DFT results

| crystal | functional | remark | result |
|---|---|---|---|
| Fe3Pt on ZnO(0001) | r2SCAN with HSE06 band edges | this method failed its lab check | n-type Schottky barrier 0.28 eV |
| Yb3Ge5/Ga2AsP(110) | r2SCAN with HSE06 band edges | this method failed a lab check: a barrier's change between two contacts on one III–V crystal; this method failed a lab check: a barrier's change between two nitrides or other such compounds on Si or Ge | n-type Schottky barrier 0.76 eV; p-type Schottky barrier 1.05 eV |
| CuS/4H-SiC(0001) | r2SCAN with HSE06 band edges | this method failed its lab check | n-type Schottky barrier 0.68 eV |
| trigonal Sc2C(0001)/tetragonal Pb2ZrTiO6(100) [perovskite (110)] | r2SCAN+rVV10 with HSE06 band edges | this method failed a lab check: a barrier's change between two metals on one substrate | n-type Schottky barrier 0.32 eV; p-type Schottky barrier 2.79 eV |